{"compound": "CuAu7Ag2 intermetallic", "space_group": "C2", "method": "BEEF-vdW", "V/N [Å3/atom]": 18}